First-principles data

## C vacancy with added 4 H near the interface of nitrided SiO2 on the polar faces of 4H-SiC, 3.8 Å into the 4H-SiC from interface 1, the Si face, (0001), of 4H-SiC against nitrided SiO2
HSE06 results
remark: one site in one model; not checked against measurements
binding energy (positive if bound) relative to 4 separate atoms of interstitial H 4.9 Å into the 4H-SiC (Fermi level at the VBM of 4H-SiC): 1.17 eV
binding energy (positive if bound) relative to 4 separate atoms of interstitial H 4.9 Å into the 4H-SiC (Fermi level at mid-gap of 4H-SiC): 9.11 eV
binding energy (positive if bound) relative to 4 separate atoms of interstitial H 4.9 Å into the 4H-SiC (Fermi level at the CBM of 4H-SiC): 3.46 eV

## amorphous Ga-Zn-O with Ga:Zn = 1:2, Zn atom (bonded to 4 O; to 5 O without the defect; 3.40 Å from the defect) at an O vacancy holding one H (charge -1; as H on metal; the missing O was bonded to 1 Ga and 3 Zn; nearest metals Zn at 1.8 Å, Zn at 1.9 Å, Ga at 2.3 Å, Zn at 2.4 Å and Zn at 3.3 Å)
HSE06 on r2SCAN geometries results
remark: such values missed their lab check; a learned potential made the glass; metals trap two of the electrons, and in HSE06 such forms are almost never as stable as charge +1; includes a lasting rearrangement of the glass; the sign means little, as η is near 1
zinc-67 quadrupolar coupling C_Q: -27.0 MHz

## wurtzite GaN [P63mc], Al on Ga's site next to B on Ga's site, charge +1, Cs symmetry, local vibrational mode: the 2nd highest of 10 found about its light atoms
r2SCAN results
remark: further local modes may be missing
change in harmonic wavenumber when the defect's boron-11 atom is replaced by boron-10: 29.8 1/cm

## Si-C scission of SiF3-C6H5 by F⁻ in water, modelling a low-k film before or after plasma exposure, 3 further explicit waters, etchant at 1 mol/L, associative path
PBE0-D3(BJ)/SMD//B3LYP-D4 results
remark: this method missed its lab check; no saddle was found, so a constrained structure stands in for it
ΔG‡(TS1) vs. separated reactants (Si–F formation, 25 °C): 32.9 kJ/mol

## the gas-phase addition VOCl3 + Si2H6 → V(SiH3O)(SiH3)Cl3
CCSD(T)//ωB97X-D3(BJ) results
remark: not checked against measurements; a species has a lower, rearranged form
ΔH_r(T = 298 K): -21.3 kJ/mol

## HZO [Pc], (Sr_Hf + Y_Hf) complex, polar orthorhombic phase, Hf and Zr in alternate (001) planes, charge 0, spin 1/2, about C1 symmetry, nucleus: Hf with 7 O at 1.96 to 2.25 Å, 3.14 Å from the atom with the most spin
PBEsol on HSE06 geometries results
remark: a lower, rearranged state exists; the isotropic part lacks core polarization
¹⁷⁷Hf isotropic hyperfine parameter a_iso: -5.20 MHz
¹⁷⁷Hf anisotropic hyperfine parameter b (A∥ = a + 2b): -0.15 MHz

## amorphous Al2O3 on amorphous In3GaZn2O8, O atom (bonded to 1 Zn at 1.92 Å and 2 In at 2.03 to 2.12 Å; 2.9 Å from the defect's centre; 5.9 Å into the amorphous In3GaZn2O8 from the interface) at an O vacancy with added N (charge +1; 7.0 Å into the amorphous In3GaZn2O8 from the interface) in a stack
HSE06 ΔSCF results
remark: atoms' shifts narrowly missed their lab check; one small model of the interface; includes a wider rearrangement of the stack
ΔBE (O 1s, same atom, with defect minus without): 0.07 eV

## aqueous oxidation of the Si-As bond of SiH2(OH)-AsH2 (a cluster model of arsenic-doped silicon) by H2SO5, 3 further explicit waters, etchant at 1 mol/L, its parts already together, multistep oxidation
ωB97M-V/C-PCM//B3LYP-D4 results
remark: this method missed its lab check; the change with temperature is unreliable; B3LYP-D4 and ωB97M-V disagree, so the saddle may be misplaced
per-bond log10 TST rate (rate in s⁻¹) for 1 M preassociated etchant at T = 80 °C: -2.2
per-bond log10 TST rate (rate in s⁻¹) for 1 M preassociated etchant at T = 130 °C: -1.5

## Al3InAs4 [P-43m], Nb_In, an ordered alloy
r2SCAN with HSE06 band edges results
remark: less sure for a partly filled d or f shell; a charge may not be stable
ε(+2/+1) − E_v: 0.26 eV
E_c − ε(+2/+1): 1.89 eV

## CF(ads) on bare monoclinic-phase ZrO2(-111), coverage 0.75 per nm², intact
ωB97M-V//r2SCAN+rVV10 results
remark: not checked against measurements; at best metastable, as a reacted form is lower in r2SCAN+rVV10; a bond of the surface opens
adsorption energy (negative if bound): -2.29 eV

## cubic yttrium oxide, (N_O + Si_Y) complex, charge +2, C1 symmetry, local vibrational mode: the 2nd highest of 5
RPBE at r2SCAN's lattice results
remark: its lab check passed, but had no case like this
ν_harm: 791 1/cm

## TiN(111) with a full NH adlayer extending the nitrogen sublattice, N atom (in C7H13N2Ti; bonded to 2 H and Ti; accepting an H bond from N, donating an H bond to N) of the adsorbed product of the step N-Ti(C5H5)(NMe2)2* + NH3 → N-Ti(C5H5)(NH2)(NMe2)* + HNMe2 (earlier: TiCp(NMe2)3 binds at N-H and loses NMe2 as HNMe2), coverage 1.08 per nm²
PBEsol ΔSCF on r2SCAN+rVV10 geometries results
remark: not checked against measurements; an idealized termination; the product may have lower forms; the hole is probably overscreened in this small cell
work-function-corrected N 1s binding energy shift vs. N with 3 bonded H neighbours in NH3 vapour (Φ of the adsorbate-free surface added): -4.78 eV

## CdF2(111), reaction Cd* + F* + Ga(NMe2)3(g) → Cd(NMe2)* + GaF(NMe2)2(g) at a top Cd atom (originally bonded to 7 F), 1.50 nm² cell
RPBE//r2SCAN+rVV10 results
remark: not checked against measurements; a state may be metastable
reaction energy of the ligand's uptake: 0.55 eV

## diffusion of subsurface N toward the Al-terminated θ-CuAl2(001) surface, the most weakly bound atom of an adsorbed layer of 9.6 N atoms/nm² (7 per cell), with the others left on the surface, from its most stable site 2.15 to 5 Å deep to that up to 2.15 Å deep
rev-vdW-DF2 + harmonic transition-state theory results
remark: not checked against measurements; the layer reconstructs the surface, and other reconstructions may be lower; a whole plane shifted sideways, so it may depend on the slab's size; metastable, as a structure with another adatom moved lies lower; a lower minimum on the inner side makes the barrier from there higher; the saddle leads to a state with another adatom moved
log10 k (k in s⁻¹) at 200 °C: 0.6
log10 k (k in s⁻¹) at 300 °C: 2.8
log10 k (k in s⁻¹) at 400 °C: 4.3

## aqueous-phase scission of the scandium–oxygen bond in Sc(OH)F(H2O)-OSc(OH)2(H2O) (a molecular model for Sc2O3) by HCl, 3 further explicit waters, etchant at 1 mol/L, its parts already together, a path on which the metal first binds the new group
PBE0-D3(BJ)/SMD//B3LYP-D4 results
remark: this method missed its lab check; includes the metal's uptake of water; the metal may hold too few waters; forms with a further bridge, which can be much lower, were left out
ΔG‡(TS1) vs. separated reactants (Sc–Cl formation, 25 °C): -81.2 kJ/mol
G_rel of the intermediate after coordination of a new non-water ligand to the metal and before bond cleavage (25 °C, reference: separated reactants): -113.7 kJ/mol
ΔG‡(TS2) with respect to the separated reactants for Sc–O bond scission at 25 °C: -68.4 kJ/mol

## outward transport of carbon atoms at the Al3Ti (110) facet terminated by aluminum, 1.4 C atoms/nm², from its most stable site 2.15 to 5 Å deep to that up to 2.15 Å deep
rev-vdW-DF2 + harmonic transition-state theory results
remark: not checked against measurements; a whole plane shifted sideways, so it may depend on the slab's size
log10 k (k in s⁻¹) at 200 °C: -5.9
log10 k (k in s⁻¹) at 300 °C: -2.5
log10 k (k in s⁻¹) at 400 °C: -0.2

## α-SnO [P4/nmm], interstitial B
DD-RSH-CAM results
remark: a lower state may be missing; a further charge may be stable; this method missed its lab check
lowest thermodynamically stable charge state: 0.00 e

## non-crystalline Al2O3 carrying 7.2 OH per nm² of surface, C atom (in a molecule with no bond to the surface; bonded to 3 C and Ru; one of 2 alike) of intact adsorbed tricarbonyl(2,3-dimethylbutadiene)ruthenium, coverage 0.90 per nm²
r2SCAN+rVV10 results
remark: one small patch, and a learned potential made the glass; the surface is metastable, as it has a lower form
shortest C–C bond: 1.42 Å
maximum C–C bond length: 1.50 Å
d(C–Ru): 2.24 Å
vertical distance above the highest heavy atom of the adsorbate-free surface: 1.4 Å

## dicobalt silicide [Pnma], random distribution of Si on the Co sublattice, 12.0 per 100 lattice sites, or 18% of the Co sites, begun with parallel moments
PBEsol results
remark: a cell changed shape, which a film might not allow
ρ: 6.99 g/cm^3
volume change relative to the perfect crystal with the same number of lattice sites (uncertainty at least 0.5 percentage points): 4.5 %

## ruthenium aluminide [Pm-3m], Be diffusion by exchange with a vacancy, on Ru's site, paired with a vacancy of Ru, rich limits set by the pure elements or spontaneous vacancies, ignoring other compounds
optB86b-vdW on r2SCAN geometries results
remark: the same calculation in r2SCAN missed its lab check; an upper bound; diffusion in real samples may be far faster
Ru-rich activation energy for diffusion via equilibrium vacancies: 3.72 eV
Al-rich activation energy for diffusion via equilibrium vacancies: 2.47 eV

## the aqueous cleavage of the Si-O bond of SiF2-O in the ring SiF2O(SiH2O) (a cluster model of strained SiO2) by HF with H3O⁺, 3 further explicit waters, etchant at 1 mol/L, its parts already together, associative path
DLPNO-CCSD(T)/CBS//B3LYP-D4 plus ωB97M-V/SMD solvation results
remark: this method missed its lab check
ΔG of the reactant complex vs. separated reactants (25 °C): 33.0 kJ/mol
free energy of the adduct intermediate relative to the isolated reactants at 25 °C: -32.7 kJ/mol
relative free energy of the product complex (PC) at 25 °C, with the sum of the isolated reactants set to zero: -108.6 kJ/mol

## (Mg, Ta)-codoped GaN in the rocksalt structure (4.17% and 2.08% of cation sites, respectively), stress-free, one quasi-random Ga45Mg2TaN48 cell
r2SCAN results
remark: the same calculation in r2SCAN+rVV10 missed its lab check
total energy relative to the wurtzite structure: 846.6 meV per formula unit

## the reaction SiH2I2* → SiHI2* + H* on Ni/Si-terminated NiSi(111) precovered with 1.3 iPr-amd per nm², 1.54 nm² cell, iPr-amd: N,N'-diisopropylacetamidinate
r2SCAN+rVV10//rev-vdW-DF2 results
remark: the same calculation in rev-vdW-DF2 missed its lab check on clean surfaces' barriers; any barrier to entering the layer is left out; the top lies below the separated reactants or products
transition-state energy referenced to the vapor-phase reactant: -0.75 eV

## 4H-SiC [P63mc], vanadium (V, which isn't a vacancy) on Si's site next to a vacancy of Si, on the hexagonal site of Si and the quasi-cubic site of Si, net spin 0 μB at charge +1 and 1 μB at charge 0, in a metastable form at charge +1
DD-r2SCAN results
remark: the same atoms are lower as another defect; the spin is unsure; may be a broken-symmetry spin state
ε(+1/0) − E_v: 0.31 eV
E_c − ε(+1/0): 3.19 eV

## SiH3Cl* → SiH3* + Cl* over RuSi(110) in the CsCl structure type, Ru/Si-terminated, carrying 2.1 TMM/nm², 0.97 nm² cell, tmm: trimethylenemethane
harmonic transition-state theory on RPBE//rev-vdW-DF2 results
remark: the barrier may be too high, as the path starts above the reactants' lowest state; the path may rise further; only an estimate, as no saddle converged
base-10 logarithm of the per-site reverse rate constant in s⁻¹ at 300 °C and unit coverages: 5.8
log10 of the reactive sticking probability at 300 °C, assuming no blocking by the layer: -4.0

## interstitial H near SiO2 on Si-strained Si0.5Ge0.5(001), 4.0 Å into the Si0.5Ge0.5 from interface 2, bonded to 2 Si at charge +1, bonded to 1 Si at charge -1
HSE06 results
remark: one site in one model; shallow levels aren't counted; its depth differs with its charge
most stable defect charge state with the Fermi energy at the valence-band maximum of Si0.5Ge0.5: 1 e
stable defect charge state at E_F = E_C of Si0.5Ge0.5: -1 e

## amorphous Ga-Zn-O with Ga:Zn = 1:1, O atom (bonded to 1 Ga and 2 Zn; 3.60 Å from the defect) at an O vacancy holding two H (charge +2; as one H on metal and a hydroxyl; the missing O was bonded to 2 Ga and 1 Zn; nearest metals Zn at 1.7 Å, Ga at 1.8 Å, Ga at 3.0 Å, Ga at 3.1 Å and Ga at 3.6 Å)
r2SCAN results
remark: not checked against measurements; a learned potential made the glass; includes a lasting rearrangement of the glass; without the cell's charged background, about 0.2 eV higher per unit of positive charge; with the core hole its sign may differ
initial-state contribution to the O 1s binding energy shift from the average over O atoms in the defect-free film: -0.14 eV
initial-state O 1s core-level binding energy shift relative to the same atom in the defect-free structure: -0.08 eV

## a free-standing (010) film of 6 cation layers cut from antipolar orthorhombic (Pbca) HfO2, indexed on a 10.0 × 5.2 × 5.0 Å cell, with 2 × (O replaced by 2 F) on each face per 50 Å² cell
r2SCAN+rVV10 results
remark: not checked against measurements; the k-mesh can miss a band edge
ionization energy averaged over both surfaces: 8.24 eV
average electron affinity (EA) of the top and bottom surfaces: 3.43 eV
calculated bandgap energy (counting any surface states): 4.81 eV

## gas-phase reaction Rh(NH2)Cl2 + NH3 → Rh(NH2)2Cl + HCl
ωB97M-V//ωB97X-D3(BJ) results
remark: this method missed its lab check on transition metals' reaction enthalpies
ΔH_r(T = 298 K): 42.1 kJ/mol
reaction free energy ΔG at 100 °C and 1 bar: 50.4 kJ/mol
reaction free energy ΔG at 200 °C and 1 bar: 52.2 kJ/mol
reaction free energy ΔG at 300 °C and 1 bar: 53.8 kJ/mol
reaction free energy ΔG at 400 °C and 1 bar: 55.2 kJ/mol

## the reaction CH3CH2I* → CH2CH2I* + H* on Rh(111) precovered with 1.3 hfac per nm², 1.57 nm² cell, hfac: hexafluoroacetylacetonate
RPBE//rev-vdW-DF2 results
remark: not checked against measurements; an adsorbed state may be short-lived
ΔE of reaction with adsorbates at infinite separation: 0.39 eV

## amorphous In-Ga-Zn oxide (In:Ga:Zn = 10:1:1), Zn atom (bonded to 4 O; to 5 O without the defect; 2.92 Å from the defect) at an O vacancy (charge +2; the missing O was bonded to 2 In and 1 Ga; nearest metals Ga at 2.1 Å, In at 2.4 Å, In at 2.4 Å, Zn at 2.9 Å and In at 3.5 Å)
LAK on r2SCAN geometries results
remark: such values missed their lab check; a learned potential made the glass
zinc-67 quadrupolar coupling C_Q: 17.5 MHz

## gas-phase reaction Ti(CF3)(OMe)3 → Ti(OMe)3 + CF3
a collision-limit estimate on ωB97M(2)//PBE0-D3(BJ) results
remark: not checked against measurements
log₁₀ of the upper-bound high-pressure-limit rate coefficient in s⁻¹ at 200 °C: -8.8
log₁₀ of the upper-bound high-pressure-limit rate coefficient in s⁻¹ at 300 °C: -3.8
log₁₀ of the upper-bound high-pressure-limit rate coefficient in s⁻¹ at 400 °C: -0.3